Calculated properties

CsKSn2O3 [C2] was studied in r2SCAN, where its total (electronic + ionic) dielectric constant equals 9.3.